Simulation summary

crystal & space group & case & functional & remark & result & expt. \\
\hline
wurtzite GaN & P63mc & +6.75% shear strain between [1-100] and [11-20] & Stillinger-Weber (force field) & - & E$_{strain}$ 17.36 meV per atom; shear component of the stress tensor 7.152 GPa & - \\
Sr2AuSb & P4/mmm & - & MN12-SX & - & theoretical band-gap energy 0.00 eV & - \\
Pb$_{2}$Zn$_{3}$S$_{3}$Se$_{2}$ & No. 160 & - & HISS+SOC & - & theoretical band-gap energy 1.39 eV & - \\
ZrTaAlC & No. 186 & - & r2SCAN+SOC & - & volume per atom 15.6 Å^3/atom & - \\
LiInTe$_{2}$ & No. 164 & uniaxial strain ε = +0.75% along [11-20] & DFT-HSE06 & - & a-axis lattice constant 4.229 Å; lattice constant c 6.933 Å; theoretical density 5.799 g/cm^3; mean nearest-neighbor separation 2.979 Å; shortest bond length from Li to its first coordination sphere 3.011 Å; first-shell Li bond distance (max.) 3.019 Å & unstrained LiInTe2 (tetragonal, I-42d): density 4.87 g/cm³ \\
Zr$_{2}$InAl & No. 123 & biaxial ε$_{∥}$ = +1%, (100) plane & HISS & - & density of states within about 0.2 eV of the Fermi energy 0.472 states/eV per atom; Fermi-surface average of v$_{F}$ 5.573 10⁵ m/s; E$_{strain}$ 3.276 meV per atom; average in-plane stress (σ$_{xx}$ + σ$_{yy}$)/2 (tensile > 0) 2.434 GPa & - \\
TaNb$_{3}$Se$_{2}$ & No. 99 & - & PBEsol+DMFT & - & largest lasting magnetic moment of any d shell in the paramagnetic regime 0.106 μ_B; maximum instantaneous local moment of a d shell 1.724 μ_B; quasiparticle mass renormalization 1.093 & - \\
Ca2HfVN4 & P2/m & - & DFT-r2SCAN & doubtful: a missing or small moment may come from starting with too little spin, or none & volume per atom 11.9 Å^3/atom & - \\
TiFeO$_{3}$ & No. 38 & - & PBEsol+DMFT & - & largest lasting magnetic moment of any d shell in the paramagnetic regime 3.816 μ_B; maximum instantaneous local moment of a d shell 3.847 μ_B & - \\
ZrTiZn$_{2}$Cu$_{2}$In$_{2}$ & No. 115 & - & DFT-PBEsol & - & density of states within about 0.2 eV of the Fermi energy 0.497 states/eV per atom; G$_{Hill}$ 42.11 GPa; isotropic Young's modulus in the Voigt–Reuss–Hill (VRH) scheme 112.9 GPa; C$_{11}$ 188.4 GPa; C$_{12}$ 63.62 GPa; C$_{13}$ 101.1 GPa & - \\
Nb$_{5}$Hf & No. 12 & uniaxial strain ε = -1.5% along [100] & DFT-PBEsol & - & density of states within about 0.2 eV of the Fermi energy 1.499 states/eV per atom; E$_{strain}$ 0.696 meV per atom; uniaxial stress (+ tensile, − compressive) -1.036 GPa & - \\
CaLaPdAg & No. 38 & - & WC & - & theoretical band-gap energy 0.00 eV & - \\